Computed values

HfO2:Sn (Pca2₁, Sn on 6.25% of cation sites), (001)-oriented film at -2% biaxial strain, single Hf30Sn2O64 special quasirandom structure; r2SCAN (remark: not checked against measurements); lattice parameter a 5.150 Å; unit-cell parameter b 4.927 Å; cell parameter c 5.124 Å
diamond cubic silicon (Fd-3m), substitutional platinum adjacent to substitutional arsenic, charge 0, spin 1/2, about Cs symmetry, nucleus: Pt with 3 Si at 2.31 to 2.33 Å and 1 As at 2.43 Å, part of the defect and with the most spin; HSE06 (remark: transition-metal guests' couplings missed their lab check; much of the isotropic part may be the PAW potential's error; the orbital term is left out, and may be large); isotropic ¹⁹⁵Pt hyperfine coupling constant A_iso -319 MHz
clean (110) surface of tungsten, bis(tert-butylimido)bis(dimethylamido)molybdenum adsorbed on a full inhibitor layer of trimethoxy(propyl)silane (bound by Si(nPr)(OMe)3 → SiC5H13O2* + CH2O* + ½ H2; 2.0 per nm²), less one molecule per cell,, surface cell area 1.48 nm²; rev-vdW-DF2//r2SCAN+rVV10 (remark: not checked against measurements; the reference layer relaxed to a lower form); adsorption energy of the intact molecule, negative when bound -1.35 eV
orthorhombic dinickel silicide (Ni2Si) (Pnma), silicon-site vacancy; PBEsol (remark: the same calculation in r2SCAN missed its lab check on diffusion in compounds; a lower path may exist); migration barrier along the a axis 2.25 eV; activation energy for diffusion along a (formation + migration), stoichiometric crystal at 300 °C 3.38 eV; activation energy for migration along [001] 2.34 eV; activation enthalpy for diffusion parallel to c, ΔH_f + ΔH_m, at stoichiometry and 300 °C 3.47 eV
cubic rocksalt (B1) AlN with 25% ytterbium substitution on the cation sublattice, stress-free, Al36Yb12N48 SQS supercell, one configuration; r2SCAN+rVV10 (remark: not checked against measurements); lattice parameter a 4.277 Å
bare anatase TiO2(101) slab, ordered monolayer of the carboxylic acid C13H26O2 (R-COOH → RCOO* + H*, R = dodecyl, H* on a surface anion), coverage 5.17 molecules nm⁻², 2 per surface cell; rev-vdW-DF2 (remark: this kind of calculation missed its lab check; such tilts were far too large); average chain tilt angle with respect to the surface normal 21.5 °
gaseous AlMeI⁻, singlet, anion of: iodo(methyl)aluminium; ωB97X-D3(BJ); Hirshfeld charge of the aluminum atom -0.15 e; Hirshfeld charge of the methyl ligand -0.38 e; Hirshfeld charge of the iodine atom -0.47 e
β-Si3N4(0001) terminated with 6.0 NH2 and 6.0 NH groups per nm², reaction Hf-N-H* + TaCl5 → Hf-N-TaCl4* + HCl (next cycle's ligand exchange; following N-H* + HfCl4 → N-HfCl3* + HCl and then N-HfCl3* + NH3 → N-HfCl2(NH2)* + HCl and then N-HfCl2(NH2)* + NH3 → N-HfCl(NH2)2* + HCl and then N-HfCl(NH2)2* + NH3 → N-Hf(NH2)3* + HCl; the grafted Hf is bonded to one N and two NH2 of the surface), 1.50 nm² supercell; r2SCAN+rVV10; new Ta-N bond length in the product 1.83 Å
V_Si near the 4H-SiC/SiO2 interface, SiO2 on both polar faces, depth 3.2 Å in 4H-SiC from interface 1, Si-face (0001) 4H-SiC/SiO2, 4-fold C-coordinated site; HSE06 (remark: one site in one model; this method missed its lab check); defect level (-1/-2) above E_V of 4H-SiC 2.12 eV; -1/-2 charge-transition level with respect to the 4H-SiC CBM, positive below it 1.02 eV; defect level (-1/-2) above E_V of a-SiO2 4.25 eV; (-1/-2) charge transition level below the CBM of amorphous SiO2 3.22 eV; defect level (-2/-3) above E_V of 4H-SiC 2.75 eV; -2/-3 charge-transition level with respect to the 4H-SiC CBM, positive below it 0.39 eV
an O vacancy with added H near the interface of amorphous HfO2 on amorphous SiO2, 0.3 Å into the amorphous HfO2 from interface 1; HISS (remark: one site in one model; a metastable level in HSE06; the same calculation in HSE06 missed its lab check); defect level (+1/0) above E_V of a-HfO2 5.34 eV
α-cristobalite SiO2(101) slab with 4.9 single Si–OH groups per square nanometer of surface, reaction O-Zr(C5H5)(NMe2)2* + NH2 → O-Zr(C5H5)(NMe2)(NMeCH2)* + NH3 (hydrogen abstraction by a radical; following O-H* + ZrCp(NMe2)3 → O-Zr(C5H5)(NMe2)2* + HNMe2; the grafted Zr is bonded to one O of the surface), cell area 1.63 nm²; HSE06-D3(BJ)//r2SCAN+rVV10; slab ε_LUMO referenced to the vacuum level (after the step, any evolved gas removed) -1.93 eV
InGaZnO4 in a low-density amorphous state at 4.75 g/cm³, O atom (neighbours Zn at 1.91 Å (which has 3 O), In at 2.10 Å (5 O), In at 2.10 Å (4 O); 2.87 Å from the defect) at an O vacancy (charge 0; the missing O was bonded to 2 In, 1 Ga and 1 Zn; nearest metals Zn at 1.8 Å, Ga at 1.9 Å, In at 2.6 Å, In at 2.6 Å and Ga at 3.3 Å); r2SCAN (remark: such values missed their lab check; a learned potential made the glass); ¹⁷O C_Q 5.84 MHz; electric-field-gradient (EFG) asymmetry η 0.38
SiH2OC(CH3)(CHC(CH3)(O))* → acac* + SiH2* on the Ru/Si-terminated (110) surface of CsCl-type RuSi, acac: acetylacetonate; r2SCAN+rVV10//rev-vdW-DF2 (remark: the same calculation in rev-vdW-DF2 missed its lab check); E_a from the adsorbed reactant 1.13 eV
(Nd, H) co-doped anatase TiO2 (1 Nd_Ti + 1 H_i in 8 f.u.), fully optimized lattice, most stable atomic arrangement found; PBEsol (remark: the same calculation in r2SCAN+rVV10 missed its lab check; the rutile cell is partly reconstructed; these methods wrongly put other TiO2 phases below rutile); total-energy difference (this phase minus rutile) -62.2 meV per formula unit
gaseous BF3(py), name: trifluoro(pyridine)boron; ωB97M-V//ωB97X-D3(BJ); C 2p character of the added electron's orbital in the geometry-optimised anion 74 %; N 2p character of the added electron's orbital in the geometry-optimised anion 22 %; RMS radius of the excess-electron orbital in the relaxed anion 2.0 Å
hexagonal ruthenium (Ru) (P63/mmc), Ru vacancy at the (0001) unstable stacking fault along the 1/3[1-100] slip path; r2SCAN; relaxation volume far from the fault -4.2 Å3
HfO2:Ce (Pca2₁, Ce on 9.38% of cation sites), zero stress, single Hf29Ce3O64 SQS, single domain, axis 1 ∥ long axis, axis 3 ∥ P (fluorite reference); HSE06 (remark: not checked against measurements); stiffness coefficient C44 93 GPa; stiffness coefficient C55 82 GPa; stiffness coefficient C66 123 GPa
AlHCl2* → AlCl2* + H* on Ir(111); rev-vdW-DF2; Al-H separation at the saddle point for the dissociating bond 2.95 Å; magnitude of the TS imaginary frequency with the slab atoms held fixed 208 cm⁻¹; net atomic Bader charges summed over the adsorbate in the transition state 0.68 e; ZPE difference between transition state and initial state -0.08 eV
the Σ17 (530)[001] symmetric tilt grain boundary in CsCl-type IrAl; r2SCAN; nearest-neighbour Al–Al spacing (minimum) 2.54 Å; shortest Al–Ir interatomic distance 2.46 Å; nearest-neighbour Ir–Ir spacing (minimum) 2.70 Å
gas-phase reaction Cr(nacnac)3 → Cr(nacnac)2 + nacnac, nacnac: N,N'-dimethyl-2,4-pentanediiminato; a collision-limit estimate on r2SCAN-D4//PBE0-D3(BJ) (remark: not checked against measurements); log10(k∞,max/s⁻¹) at 200 °C -10.5; log10(k∞,max/s⁻¹) at 300 °C -4.7; log10(k∞,max/s⁻¹) at 400 °C -0.6
amorphous indium gallium zinc oxide with an atomic ratio of In:Ga:Zn = 4:2:3, In atom (neighbours O at 2.15, 2.16, 2.17, 2.30 and 2.31 Å; H at 1.85 Å; nearest metal Ga at 3.12 Å; 1.85 Å from the defect) at an O vacancy holding two H (charge 0; as two H on metals; the missing O was bonded to 4 In; nearest metals In at 2.1 Å, In at 2.2 Å, In at 2.6 Å, In at 2.6 Å and In at 3.3 Å); LAK on r2SCAN geometries (remark: such values missed their lab check, which had only other elements; a learned potential made the glass; the sign means little, as η is near 1); nuclear quadrupole interaction constant C_Q(¹¹⁵In) -222 MHz; electric-field-gradient (EFG) asymmetry η 0.94
gaseous BHBr2, name: dibromoborane; ωB97M-V//ωB97X-D3(BJ) (remark: not checked against measurements); vertical electron affinity EA_v 0.10 eV; adiabatic electron affinity 0.49 eV; E(neutral) − E(anion) at the anion's equilibrium geometry 1.43 eV
amorphous indium gallium zinc oxide with an atomic ratio of In:Ga:Zn = 1:3:2, Ga atom (neighbours O at 1.83, 1.88 and 1.89 Å; H at 1.58 Å; nearest metal Ga at 2.99 Å; 1.58 Å from the defect) at an O vacancy holding two H (charge 0; as two H on metals; the missing O was bonded to 2 Ga and 1 Zn; nearest metals Ga at 1.7 Å, Zn at 2.0 Å, Ga at 2.0 Å, Ga at 3.1 Å and In at 3.4 Å); LAK on r2SCAN geometries (remark: such values missed their lab check; a learned potential made the glass); gallium-71 quadrupolar coupling C_Q 19.5 MHz; electric-field-gradient (EFG) asymmetry η 0.82
interstitial O in amorphous In-Zn-O with an In/Zn atomic ratio of 5/1, averaged over sites, Fermi level at E_C, chemical potential from ½O2; DD-PBE0 (remark: a learned potential made the glass; not checked against measurements, and a related check on crystals missed); defect formation energy, q = 0 0.67 eV; defect formation energy, q = -2 -0.74 eV
monoclinic HfO2 (P21/c), Ni on Hf's site, net spin 2 μB at charge 0 and 1 μB at charge -1; DD-r2SCAN (remark: the spin is unsure; a lower electronic state was found; such values missed their lab check); structural relaxation energy of the q = 0 state from the atomic positions of the q = -1 state 1.31 eV; Huang–Rhys factor for lattice relaxation after the charge-state change -1 → 0, evaluated in charge state 0 42; effective vibrational energy ħΩ of the charge 0 state along the 0/-1 configuration coordinate 27 meV; structural relaxation energy of the q = -1 state from the atomic positions of the q = 0 state 1.39 eV; Huang–Rhys factor for lattice relaxation after the charge-state change 0 → -1, evaluated in charge state -1 41; effective vibrational energy ħΩ of the charge -1 state along the 0/-1 configuration coordinate 29 meV
hydrogen interstitial near the heterointerface of an amorphous Al2O3 film on amorphous InGaZn4O7, 3.9 Å from interface 1 in a-Al2O3, bonded to 1 O for q = +1 and to 2 Al for q = -1, E_F at the VBM of a-InGaZn4O7, relative to H2 molecules; HSE06 (remark: one site in one model; not checked against measurements); formation energy (q = +1) -2.98 eV; formation energy (q = 0) 2.56 eV; formation energy (q = -1) 4.34 eV
amorphous Al2O3 with 7.2 OH per nm², reaction ZnEt2 → ZnEt* + Et* (ZnEt2 = diethylzinc), 1.11 nm² cell, gas at 10 Pa; transition-state theory on ωB97M-V//r2SCAN+rVV10 (remark: r2SCAN+rVV10 missed its lab check on sticking probabilities; a higher saddle may lie on the way; a lower path may exist; one patch of a glass that a learned potential made; other bonds change too; the slab has a lower form; with estimated vibrations); log10 of the rate constant from the adsorbed state in s⁻¹ at 250 °C 0.3
an isolated pair of neutral S and Sr atoms, lowest electronic state found, relative to the separate atoms; scalar-relativistic Hartree-Fock (remark: not checked against measurements); interatomic potential at 0.2 Å 11188.0 eV; interatomic potential at 0.25 Å 6858.2 eV; interatomic potential at 0.3 Å 4472.4 eV; interatomic potential at 0.35 Å 3088.3 eV; interatomic potential at 0.4 Å 2234.8 eV; interatomic potential at 0.45 Å 1642.7 eV
the aqueous reaction H2O2 + H10Si5 (SMILES [SiH2]1[SiH2][SiH2][SiH2][SiH2]1) → H2O + H10OSi5 (SMILES O1[SiH2][SiH2][SiH2][SiH2][SiH2]1), undissociated molecules at 1 mol/L in pure water, no explicit solvent; ωB97M-V/SMD//B3LYP-D4 (remark: checked against only a few measurements); reaction Gibbs energy Δ_rG at 25 °C -487.4 kJ mol⁻¹; electronic reaction energy -506.3 kJ mol⁻¹
gaseous Hf(NMe2)2(OH), name: bis(dimethylamido)(hydroxo)hafnium; binary-encounter-Bethe (BEB) theory on Hartree-Fock orbitals with an ωB97M-V threshold (remark: not checked against measurements; Hartree-Fock's electronic state may differ from DFT's); total cross section for ionization by electron impact at 8 eV 0.687 Å²; total cross section for ionization by electron impact at 10 eV 1.42 Å²; total cross section for ionization by electron impact at 12 eV 2.39 Å²; total cross section for ionization by electron impact at 15 eV 4.30 Å²; total cross section for ionization by electron impact at 20 eV 8.69 Å²; total cross section for ionization by electron impact at 30 eV 15.3 Å²
AlN(10-10) fully covered by NH2 on the top Al sites and H on the top N sites, one per site, reaction N-AlCl2* + N2H4 → N-AlCl(NHNH2)* + HCl (co-reactant's ligand exchange; following N-H* + AlCl3 → N-AlCl2* + HCl; the grafted Al is bonded to one N and two NH2 of the surface), 0.93 nm² supercell; r2SCAN+rVV10 (remark: not checked against measurements); reactant adsorption energy (negative if bound) -0.68 eV; net reaction energy including product desorption, from separated reactants to separated products 1.28 eV; energy of the separated products relative to the separated reactants, at the best site found 0.92 eV; reaction energy ΔE, separated reactants → adsorbed products (before desorption) 0.01 eV; energy of desorption of the gaseous product 1.27 eV
N–Si bond scission of SiN* to N* + Si* over the Al/Sc termination of Al3Sc(111); r2SCAN+rVV10//rev-vdW-DF2 (remark: the same calculation in rev-vdW-DF2 missed its lab check); E_a from the adsorbed reactant 0.90 eV